Computed values

compound; symmetry; case; functional; remark; result
HfSiO4; I41/amd; N on O's site next to interstitial H, charge +2, C1 symmetry, atom: the defect's H, with 1 N as neighbours; r2SCAN; -; "single-atom (Einstein) wavenumber (stiffest axis, with all other atoms held) 3183 cm-1; single-atom (Einstein) wavenumber (middle axis, with all other atoms held) 1383 cm-1; single-atom (Einstein) wavenumber (softest axis, with all other atoms held) 897 cm-1"
MoS2/Al2Se3 heterobilayer with polar α-In2Se3-type Al2Se3; -; 2×2 on √3×√3 R30°, polar layer lattice-matched by strain and polarized away from MoS2, contact on its octahedral side; r²SCAN+rVV10; not checked against measurements; "valence band maximum relative to the vacuum above (at Γ in the supercell's folded zone) -6.117 eV; share of the valence band maximum on layer 1 from the bottom 4 %; share of the valence band maximum on layer 2 from the bottom 96 %; conduction band minimum relative to the vacuum above (at M in the supercell's folded zone) -4.883 eV; share of the conduction band minimum on layer 1 from the bottom 98 %; share of the conduction band minimum on layer 2 from the bottom 2 %"
180° domain wall parallel to (11-20) in Al0.917Mg0.042Zr0.042N (wurtzite, P6_3mc); -; armchair inversion domain boundary, single random configuration of 240 sites; PBEsol on r²SCAN+rVV10 geometries; not checked against measurements; "wall energy 264 mJ/m²; mean barrier for the wall to move one step, held flat 261 mJ/m²"
beta-gallia; -; defect pair of a N atom occupying an O lattice site and a F atom occupying an O lattice site (N_O–F_O), charge +1, spin 1/2, on the O site with 3 Ga at a mean 1.91 Å and the O site with 3 Ga at a mean 1.87 Å, about C1 symmetry, nucleus: Ga with 1 N at 1.93 Å and 4 O at 1.94 to 2.08 Å, 1.93 Å from the atom with the most spin; PBEsol on HSE06 geometries; the isotropic part lacks core polarization; "isotropic ⁶⁹Ga hyperfine coupling a -124 MHz; axial ⁶⁹Ga hyperfine coupling b (A∥ = a + 2b) 1.91 MHz"
Ag at the Σ13 (431)[-111] symmetric tilt grain boundary in fcc Cu; -; one segregated atom for every 0.98 nm² of boundary; RPBE; only its sign in r2SCAN was checked against measurements; Rice-Wang change in the work of separation per solute atom (negative if embrittling) (solute at its most stable site on either fracture surface) -0.23 eV
Co(0001) with 1 ML of H in fcc hollow sites; -; "reaction SiMe3(NMe2) → SiMe3* + NMe2* (with further changes of bonds; SiMe3(NMe2) = (dimethylamino)trimethylsilane), cell footprint 0.84 nm²"; rev-vdW-DF2//r²SCAN+rVV10; r2SCAN+rVV10 missed its lab check on barriers; "activation barrier (from the adsorbed state) 2.60 eV; transition-state energy (relative to the separated reactants) 2.02 eV"
an intermediate of the gas-phase oxidative addition RhCl(CO) + Si2H6 → Rh(SiH3)2Cl(CO); -; triplet, with both the old and the new bonds; PBE0-D3(BJ)//ωB97X-D3(BJ); not checked against measurements; enthalpy at 298 K relative to the separated reactants -87.2 kJ/mol
reaction Ru(Cp)* → Ru(cyclo[CCHCHCHCH])* + H* on Ru(0001) precovered with 3.9 N per nm²; -; 1.02 nm² of surface per periodic cell; r²SCAN+rVV10//rev-vdW-DF2; "this method puts whole depositions too far uphill; the layer rearranges into a higher form than its reference, and a lower one may exist; the search may have missed a lower arrangement of the layer"; reaction energy (each species adsorbed separately) 0.68 eV
amorphous ternary oxide containing gallium and zinc in a mole ratio of 1 to 1; -; "Zn atom (bonded to 4 O; 3.59 Å from the defect) at an O vacancy (charge 0; the missing O was bonded to 2 Ga and 1 Zn; nearest metals Ga at 1.4 Å, Zn at 1.8 Å, Ga at 2.1 Å, Ga at 3.3 Å and Zn at 3.3 Å)"; LAK on r²SCAN geometries; "such values missed their lab check; a learned potential made the glass"; quadrupole coupling C_Q of ⁶⁷Zn 25.5 MHz
dissociation of adsorbed MoOBr3 into adsorbed MoBr3 and O on Mo(321); -; -; harmonic transition-state theory on RPBE//rev-vdW-DF2; further bonds break past the saddle; "log10 of the forward rate constant in s⁻¹ (200 °C) 8.5; log10 of the forward rate constant in s⁻¹ (300 °C) 9.4; log10 of the forward rate constant in s⁻¹ (400 °C) 10.1"
trimolybdenum silicide; Pm-3n, No. 223; O interstitial (O_i); r2SCAN; -; "relaxation volume (216-site supercell) 10.7 Å³; distance from the defect atom to the nearest Si atom 1.66 Å; Bader charge of the O defect atom -1.50 e"
gaseous Ni(C2H4)(CO)2; -; name: dicarbonyl(ethylene)nickel; r²SCAN-D4//ωB97X-D3(BJ); not checked against measurements; "vertical electron affinity 0.32 eV; adiabatic electron affinity 0.56 eV; anion vertical detachment energy 0.64 eV"
BF3(ads) on a-Al2O3, OH site density 7.2 /nm²; -; coverage 0.90 × 10¹⁴ cm⁻², molecular state; ωB97M-V//r²SCAN+rVV10; "not checked against measurements; one small patch, and a learned potential made the glass; the surface is metastable, as it has a lower form; a bond of the surface opens"; adsorption energy (negative if bound) -1.81 eV
ScNi; Pm-3m; (111) top surface, current along [10-1], single crystal with fully diffuse surfaces; r²SCAN + a Boltzmann size-effect model; "not checked against measurements; its bulk resistivity comes from a calculation that missed its lab check"; "thin-film resistivity at 295 K (5 nm thick) 17.2 μΩ cm; thin-film resistivity at 295 K (10 nm thick) 12.6 μΩ cm; thin-film resistivity at 295 K (20 nm thick) 10.3 μΩ cm"
substitutional S on the Ni site at the Σ5(210)[001] symmetric tilt grain boundary of CsCl-type NiAl; -; segregant areal density 1.36 nm^-2; r2SCAN; not checked against measurements; segregation energy from the same sort of site in bulk NiAl (negative if bound) (most stable site) -1.49 eV
reaction RuO2H(g) + e⁻ → Ru(O)H⁺(g) + O⁻(g) + e⁻; -; -; r²SCAN-D4//ωB97X-D3(BJ); "not checked against measurements; a ground state's spin is unsure"; thermochemical threshold energy at 0 K 13.17 eV